Hf₆C₃N₂O (P-1), neutral vacant C site (site 2 of 2), 36-site supercell | r2SCAN+D3(BJ)+SOC | DOS near E_F (about ±0.4 eV) 0.272 states/eV per atom